Task: estimate the PET-OMAD-S (machine-learned potential) result for GaAu3Mg4 in R-3m, #166.
Answer: elastic constant C44 21.16 GPa, Poisson's ratio (Hill average) 0.359, longitudinal speed of sound in a polycrystal 3.450 km/s, transverse speed of sound in a polycrystal 1.619 km/s and elastic Debye temperature 209.2 K

Task: estimate the r2SCAN+SOC result for W2Ta3Ni in P4/mmm (+6.75% shear strain between [001] and [100]).
Answer: density of states within about 0.2 eV of the Fermi level 0.909 states/eV per atom, energy relative to the unstrained cell 16.53 meV/atom and shear stress 4.984 GPa